Computed values

Within HSE06 hybrid DFT, LiNiBr$_{4}$ (I$\bar{4}$) (remark: not the ground state) is found to have a formation energy from the elements of -0.91 eV per atom.
Within DFT (PBEsol), Li$_{2}$AcInSe$_{3}$S (Cm) is found to have a bulk modulus B of 50 GPa.
Within r2SCAN meta-GGA, Cs2H2FBr3 (Fmm2) is found to have a formation energy from the elements of -1.57 eV per atom.
Within PET-MAD-S 1.6 (machine-learned potential), rutile-type zirconium oxide ((001)-plane biaxial strain: +3%, cell clamped out of plane) is found to have a strain energy per atom of 28.33 meV atom⁻¹ and a half-trace of the in-plane stress tensor (compression negative) of 10.90 GPa.
Within HISS+SOC, Mg$_{2}$Be$_{4}$S$_{3}$Se$_{3}$ (P3m1) is found to have a computed VBM–CBM gap of 4.13 eV.
HfSn$_{4}$S$_{6}$Se$_{4}$ (P3m1) (biaxially strained by +1.5% in the (0001) plane) was studied in PET-OMat-S+D3(BJ) (machine-learned potential), where its lowest zone-center optical phonon frequency (negative if imaginary) equals 14.93 cm-1.
Cs2OsO2F4 (C2/m) was studied in BEEF-vdW, where its computed VBM–CBM gap equals 1.39 eV.
magnesium metasilicate (MgSiO$_{3}$) (R32) was studied in DFT (PBEsol), where its static dielectric constant ε$_{0}$ equals 10.4. Measurements on MgSiO3 (phase not stated) find a static permittivity of 6 (ceramic, at 1 MHz).